DFT results

Within BLYP, ZrHfB4 (P6/mmm) is found to have a density of states within about 0.2 eV of the Fermi level of 0.105 states/eV per atom. Au4Cu5Ti (C2/m) was studied in DFT-r2SCAN, where its density of states within about 0.2 eV of the Fermi level equals 0.365 states/eV per atom. Within MS2, Sn5Si3 (P-4m2) is found to have a density of states within about 0.2 eV of the Fermi level of 0.065 states/eV per atom. Within DFT-r2SCAN, Al2HfC2 (P3m1) is found to have a density of states within about 0.2 eV of the Fermi level of 0.350 states/eV per atom.